Computed values

MnTcO$_3$ (Pnma); r2SCAN+U; theoretical Kane energy of the transition across the least direct gap 0.00 eV; theoretical height of the onset of absorption above the band gap 0.50 eV; birefringence at 589 nm 0.304; refractive index at 589 nm 3.46